Si₃N₄/GaN(11̄00) interface with a nearby nitrogen vacancy (3.4 Å from interface 2 on the GaN side, site with 4 Ga neighbors) was studied in HSE06 (remark: one site in one model; this method missed its lab check), where its E(+1/0) − EV, with EV of GaN equals 2.85 eV, its E_CBM(GaN) − ε(+1/0) equals 0.36 eV, its (+1/0) charge transition level above the VBM of amorphous Si₃N₄ equals 1.86 eV, its trap depth below the conduction band of amorphous Si₃N₄, +1/0 transition equals 2.58 eV, its E(0/-1) − EV, with EV of GaN equals 2.96 eV and its E_CBM(GaN) − ε(0/-1) equals 0.25 eV.

Within HSE06 ΔSCF on r2SCAN+rVV10 geometries, a C atom (bonded to 2 C and N) of intact adsorbed aniline on amorphous Ta2O5 with 4.7 OH per nm² (coverage 0.79 per nm²) (remark: not checked against measurements; one small patch, and a learned potential made the glass; the surface is metastable, as it has a lower form) is found to have a ΔBE(C 1s) vs. C bonded to N and 2 C in C6H5NH2(g) of -0.62 eV.

Within optB86b-vdW on r2SCAN geometries, a Fe-on-C substitution in ditungsten carbide (space group P3̄1m, no. 162) (lowest-energy inequivalent site, rich limits bounded by the elemental phases or spontaneous vacancy formation, competing compounds not considered) (remark: not checked against measurements) is found to have a defect formation energy of dissolved Fe, W-rich chemical potentials, bulk Fe reference of 3.19 eV and a defect formation energy of dissolved Fe, C-rich chemical potentials, bulk Fe reference of 3.34 eV.

Within rev-vdW-DF2, the reaction Sc(Me-amd)Cp2* → Sc(Me-amd)(Cp)* + (Cp)* on Sc/Si-terminated ScSi(010) (axes c < a < b) (Me-amd: N,N'-dimethylacetamidinate) (remark: this method missed its lab check; an adsorbate's ring lies on the surface, and has nearly left its metal) is found to have an energy barrier for the surface reaction from the adsorbed initial state of 0.10 eV.

a single Ir adatom at an A step (with a square microfacet) of Hf(0001) was studied in RPBE (remark: the same calculation in r2SCAN+rVV10 missed its lab check on barriers; the program warned about an electronic state; the slab's magnetism may be an artefact), where its energy barrier for hops parallel to the step, at its lower edge equals 0.832 eV.

C-substituted BP (F-43m, 1.56% C occupancy on the B site, 6.7×10²⁰ cm⁻³) (neutral dopants on a regular lattice, r2SCAN cell of the dopant-free crystal, SOC off) was studied in TASK on r2SCAN geometries (remark: not checked against measurements; the mass is rough, as the band is strongly mixed), where its relative band velocity at EF (doped/undoped, with the dopant-array band-folding correction) equals 1.

Within r2SCAN+rVV10 on rev-vdW-DF2 geometries, an ordered monolayer of the thiol C11H25NS (R-SH → RS* + ½ H2, R = 11-aminoundecyl) on clean Co(0001) (packing density 4.76 molecules/nm², 1 per supercell) (remark: not checked against measurements) is found to have a reaction energy per molecule relative to the uncoated surface and gas-phase molecules (negative = favorable) of -2.69 eV and a bare-substrate work function of 5.09 eV.

An I atom (in I2Sb; bonded to Sb; one of 2 alike) of the adsorbed product of the step O-H* + SbI3 → O-SbI2* + HI on α-cristobalite SiO₂(101) surface with 4.9 single silanol groups per nm² (areal coverage of 0.61 per square nanometer) was studied in r2SCAN on r2SCAN+rVV10 geometries (remark: the product may have lower forms; less sure, as electrons probably drifted into a level that the hole pulls down), where its Bader charge on I in the core-hole state, including the charge of the hole equals 0.21 e and its adsorbate's uptake of Bader electrons in response to core ionisation (overstates the charge transfer) equals 0.15.

Within HSE06, a Nb-on-Al substitution in corundum (alumina) (charge 0, spin 1, about C3 symmetry, nucleus: Al with 6 O at 1.84 to 2.01 Å, 2.78 Å from the atom with the most spin) (remark: the isotropic part lacks core polarization) is found to have an a_iso(²⁷Al) of -1.34 MHz and an axial part b of the aluminum-27 hyperfine interaction (A∥ = A_iso + 2b) of 0.60 MHz.

Within r2SCAN on HSE06 geometries, Hf on Al's site next to a vacancy of N in wurtzite AlN (space group P63mc) (charge +1, spin 1/2, about Cs symmetry, nucleus: N with 4 Al at 1.87 to 1.90 Å, 3.61 Å from the atom with the most spin, mean of 2 alike) is found to have a ¹⁴N quadrupole coupling constant e²qQ/h of -0.13 MHz and a N↑ − N↓ in the atom's Voronoi cell of 0.062 electrons.

Within r2SCAN+rVV10 with HSE06 band edges, a Bi-on-Ge substitution in Ge₄Se₃S (space group P1̄, no. 2) (ordered-alloy host, defect on the 2i Wyckoff position with 1 S and 2 Se neighbours (mean distance 2.53 Å), growth extreme that favours the defect, μ_Bi − μ_Bi(elemental) = -0.37 eV, μ_Ge − μ_Ge(elemental) = 0 eV) (remark: not checked against measurements) is found to have a formation energy (charge +1, Fermi level at VBM) of -0.15 eV, a formation energy (charge -1, Fermi level at VBM) of 2.15 eV and a formation energy with the Fermi level at midgap of 0.58 eV.

Within LAK with a full core hole on r2SCAN geometries, an O atom (neighbours Ga at 1.80 Å (which has 4 O), Ga at 1.89 Å (4 O), Zn at 2.14 Å (5 O)) in a-InGaZnO (In:Ga:Zn = 2:3:1) (melt-quench model no. 7, without defects, 1 eV smearing, energy calibration from the experimental ZnO peak position) (remark: not checked against measurements; a learned potential made the glass) is found to have a peak absorption cross section at the oxygen K edge (1st peak out of 3) of 1.23 Mb, an oxygen K-edge photoabsorption cross section at peak 2 of 3 of 0.94 Mb and an O K-edge XANES peak cross-section (peak 3 of 3) of 0.39 Mb.

Within PBEsol, the band of the umbrella of CH3 bonded to Mo and Si (mixed with the antisymmetric deformation of CH3 bonded to Mo and Si; 2 modes per cell) at the reacting site before the step F* + SiMe3* → SiMe3F (earlier: SiMe3F dissociates at its bond to F) on bare Mo(110) (1.1 nm² cell) (remark: not checked against measurements) is found to have an out-of-plane IR intensity per cell of 5.1 km/mol.

An O atom (bonded to 1 Ga and 3 Zn; 3.06 Å from the defect) at an O vacancy holding one H (charge -1; as H on metal; the missing O was bonded to 4 In; nearest metals In at 1.7 Å, In at 1.8 Å, In at 2.2 Å, In at 2.4 Å and Zn at 3.2 Å) in a-InGaZnO (In:Ga:Zn = 5:1:3) was studied in r2SCAN (remark: not checked against measurements; a learned potential made the glass; it may ionize in a larger cell; metals trap two of the electrons, and in HSE06 such forms are almost never as stable as charge +1; without the cell's charged background, about 0.2 eV higher per unit of positive charge; with the core hole its sign may differ), where its ΔEB(O 1s, initial state) with respect to the pristine-film O average equals 0.74 eV and its change in the atom's initial-state O 1s binding energy on introducing the defect equals 0.17 eV.

Within r2SCAN, an O atom (bonded to 2 In and 1 Zn; 3.56 Å from the defect) at interstitial H (charge +1; as a hydroxyl; nearest metals In at 2.6 Å, In at 2.7 Å, In at 2.7 Å, Zn at 2.8 Å and In at 2.9 Å) in amorphous In-Zn-O with In:Zn = 2:1 (remark: not checked against measurements; a learned potential made the glass; includes a lasting rearrangement of the glass; without the cell's charged background, about 0.2 eV higher per unit of positive charge; with the core hole its sign may differ) is found to have a ΔEB(O 1s, initial state) with respect to the pristine-film O average of -0.32 eV and a change in the atom's initial-state O 1s binding energy on introducing the defect of 0.07 eV.

Within r2SCAN, an In atom (bonded to 5 O; 2.83 Å from the defect) at an O vacancy holding one H (charge +1; as H on metal; the missing O was bonded to 3 In; nearest metals In at 1.9 Å, In at 2.0 Å, In at 2.1 Å, Zn at 3.5 Å and In at 3.5 Å) in amorphous In-Zn oxide (In:Zn = 5:1) (remark: such values missed their lab check, which had only other elements; a learned potential made the glass) is found to have a quadrupole coupling constant C_Q of ¹¹⁵In of -187 MHz and an EFG asymmetry parameter η of 0.12.

the gas-phase ligand exchange Cu(iPr-amd) + SiH2I2 → CuI + SiH2IN(C(CH3)(NCH(CH3)2))(CH(CH3)2) (iPr-amd: N,N'-diisopropylacetamidinate) was studied in PW6B95-D3(BJ)//ωB97X-D3(BJ) (remark: not checked against measurements), where its enthalpy of reaction at 298 K equals -111.1 kJ mol⁻¹.

the gas-phase protolysis SiI(CH3)2(N(CH3)2) + HI → SiI2(CH3)(N(CH3)2) + CH4 was studied in transition-state theory with Eckart tunneling on ωB97M-V//ωB97X-D3(BJ) (remark: this method missed its lab check on rates), where its log10 k_HPL at 100 °C (k in cm³/molecule/s) equals -37.4, its log10 k_HPL at 200 °C (k in cm³/molecule/s) equals -32.4, its log10 k_HPL at 300 °C (k in cm³/molecule/s) equals -29.2 and its log10 k_HPL at 400 °C (k in cm³/molecule/s) equals -26.9.

Within r2SCAN molecular dynamics, one impact of a neutral 50 eV Ar atom on Si(111) surface terminated by one H per top-layer Si, after replacement of 7.8 per nm² of the H by F (θ = 0°, impact point 0.1 Å from the uppermost Si atom, impact parameter 0.10 Å to an F at +1.6 Å and 0.10 Å to an Si at 0 Å relative to the top, Ts = 0 K, depth positive below the highest host atom, negative above) (remark: one trajectory, not a mean) is found to have a potential energy change at 44.5 fs of 9.36 eV, a potential energy change at 69.6 fs of 25.27 eV, a potential energy change at 99.3 fs of 20.24 eV, a potential energy change at 136.9 fs of 20.31 eV, a potential energy change at 206.4 fs of 17.66 eV and a potential energy change at 241 fs of 15.72 eV.

A Tc-on-Zr substitution in baddeleyite (zirconia) (charge -1, spin 1, about C1 symmetry, nucleus: Zr with 7 O at 2.06 to 2.28 Å, 3.34 Å from the atom with the most spin) was studied in PBEsol on HSE06 geometries (remark: hardly checked against measurements for such a metal; the isotropic part lacks core polarization), where its ⁹¹Zr anisotropic hyperfine coupling constant b (A∥ = a + 2b) equals -0.60 MHz.

Within r2SCAN, Mg on Cu's site next to Na on Cu's site in Cu2O (space group Pn-3m) (in its lowest form at each charge) (remark: not checked against measurements) is found to have a relaxation volume for q = +1, EF at the VBM of -14.9 Å3, a relaxation volume of the defect with charge +1, electron chemical potential at the CBM of -12.0 Å3, a lowest (most negative or least positive) strain derivative of the formation energy among defect orientations, (001) biaxial tension, charge state +1, Fermi level at the valence band maximum of 3 meV/%, a maximum dE_f/dε over defect orientations for biaxial tensile strain in the (001) plane, q = +1, EF at the VBM of 83 meV/%, a strain derivative of the defect formation energy for uniaxial stress along [110] (tensile strain positive), charge state +1, EF at the VBM, minimum over defect orientations of -8 meV/% and a maximum strain derivative of the defect formation energy over orientations, uniaxial tension along [110], charge state +1, Fermi level at the VBM of 25 meV/%.

Within LC-ωPBE-D3(BJ)/SMD//B3LYP-D4, the aqueous Si(OSiH₃)₃-OSiH₃ + H₃PO₄ reaction (Si–O cleavage, SiO₂ cluster model) (3 additional explicit H₂O, etchant at 1 mol L⁻¹, associative reaction path) (remark: this method missed its lab check) is found to have a ΔG‡(TS1) vs. separated reactants (Si–O formation, 25 °C) of 62.7 kJ mol⁻¹ and a ΔG for forming the first intermediate, an adduct, from the separate reactants at 25 °C of 53.3 kJ mol⁻¹.

Within PBE0-D4//rev-vdW-DF2, solid Hf(C11H19O4)2(NMe2)2 (C11H19O4 has SMILES CC(C)(C)OC(=O)C=C([O-])OC(C)(C)C) (molecular crystal, space group P1̄, Z = 4 in the primitive cell, hypothetical structure based on the Ti analogue) (remark: the same calculation in rev-vdW-DF2 missed its lab check on differences between like compounds) is found to have a ΔE_sub (static, no vibrations) of 119.2 kJ mol⁻¹, an enthalpy of sublimation at 298 K, estimated as the static sublimation energy minus 2RT of 114.2 kJ mol⁻¹ and a DFT-D4 dispersion term in the electronic sublimation energy of 140.6 kJ mol⁻¹.

Within r2SCAN+rVV10, one NO molecule in amorphous As2Se3 (at one cell's lowest site, centred 2.76 Å from the nearest atom of the undisturbed glass, closest contact N to Se 2.90 Å, at rest) (remark: a learned potential made the glass; the search can miss sites where the gas takes an electron or reacts) is found to have a harmonic wavenumber ν̃ of the highest-frequency guest mode in a rigid glass matrix of 1820 cm^-1, a 2nd highest guest harmonic frequency in the frozen-host approximation of 230 cm^-1, a harmonic wavenumber ν̃ of the 3rd highest guest mode in a rigid glass matrix of 180 cm^-1, a 4th highest harmonic eigenfrequency of the guest with the glass immobilised of 150 cm^-1, a 5th highest harmonic eigenfrequency of the guest with the glass immobilised of 90 cm^-1 and a 6th highest harmonic eigenfrequency of the guest with the glass immobilised of 60 cm^-1.

A complex of a Ti-on-Hf substitution and a F-on-O substitution in o-hafnium oxide (space group Pca2₁, no. 29) (charge -1, spin 1, on the O site with 3 Hf at a mean 2.10 Å, about C1 symmetry, nucleus: O with 3 Hf at 2.10 to 2.16 Å and 1 Ti at 2.16 Å, 2.16 Å from the atom with the most spin) was studied in r2SCAN on HSE06 geometries (remark: the electron may be partly the host's own; in a test radical the isotropic part was over 25% off the all-electron value), where its ¹⁷O hyperfine coupling (Axx + Ayy + Azz)/3 equals 0.58 MHz and its ¹⁷O anisotropic HFCC A_aniso (A∥ = A_iso + 2A_aniso) equals 0.58 MHz.

The reaction Cu* + Cl* + Hacac(g) → Cu vacancy + Cu(acac)(g) + HCl(g) at a top Cu atom (originally bonded to 3 Cl) on (110) CuCl (surface unit cell of 1.60 nm²) was studied in RPBE//r2SCAN+rVV10 (remark: r2SCAN+rVV10 missed its lab check on which materials etch; the whole slab distorted, so it may not be the real surface), where its energy of the overall reaction per atom removed equals 1.92 eV.

Within PBEsol ΔSCF on r2SCAN+rVV10 geometries, an O atom (bonded to H and O) of intact adsorbed H2O2 on clean InP(110) surface (areal coverage of 0.68 per square nanometer) (remark: not checked against measurements; at best metastable, as a reacted form is lower; less sure, as electrons probably drifted into a level that the hole pulls down) is found to have a BE(O 1s) − BE(O 1s of O bonded to H and O in gaseous H₂O₂) of -3.32 eV.

Within HSE06 ΔSCF on r2SCAN+rVV10 geometries, an N atom (bonded to 2 H and N, and to Ge of the surface) of intact adsorbed N2H4 on bare (100)-oriented germanium surface with asymmetric dimers in a primitive (2×2) pattern (areal coverage of 0.78 per square nanometer) is found to have a N 1s binding energy (referenced to the vacuum level of the adsorbate-free surface, calibrated to one measured line) of 406.47 eV.

a free-standing (100) film of 6 cation layers cut from rutile (P42/mnm) SnO2 (2×1 cell, with 1 × (O added as a peroxide) on each face per 30 Å² cell) was studied in r2SCAN+rVV10 (remark: not checked against measurements), where its cation-plane spacing d(1–2), numbered from the outermost plane, mean of top and bottom equals 2.396 Å, its cation-plane spacing d(2–3), numbered from the outermost plane, mean of top and bottom equals 2.377 Å and its cation-plane spacing d(3–4), numbered from the outermost plane, mean of top and bottom equals 2.377 Å.

interstitial Zn in amorphous GeO₂ (in charge state +2, EF = (E_VBM + E_CBM)/2, averaged over the most favourable site per cell) was studied in r2SCAN+rVV10 on r2SCAN geometries (remark: not checked against measurements; a learned potential made the glass), where its E_sol (ref. bulk Zn) equals -0.87 eV and its solution energy with a gas-phase Zn atom as reference equals -2.56 eV.

The reaction Al-O + HCl → Al-Cl + H-O of one molecule with one Al-O bond in amorphous LaAlO3 (at one 1.79 Å bond picked as typical, with the attacked Al bonded to 4 O, and the leaving O to 2 Al and 1 La at angles of 93° and 126° to the bond, in the product) was studied in r2SCAN+rVV10 (remark: a learned potential made the glass; other bonds change too; the molecule falls apart with no barrier; the attacked bond doesn't fully break), where its Al···O separation of the attacked centre and the leaving atom equals 1.95 Å, its internuclear distance r between the attacked aluminum and the chlorine of the attacking molecule equals 2.64 Å, its distance between the Cl of the molecule and the transferred H equals 2.68 Å and its distance between the leaving-group oxygen and the transferring hydrogen equals 1.00 Å.

Within r2SCAN, an As-on-Ga substitution in beta-gallium oxide (Ga site with 4 O ligands, mean bond length 1.84 Å, net spin moment 0 μB when the charge is +2 and 1 μB when it is +1) (remark: one charge is never the lowest (negative U); this method missed its lab check) is found to have a charge-state transition level (2+/+) referenced to the VBM of 2.56 eV and a charge-state transition level (2+/+) under the CBM of 0.46 eV.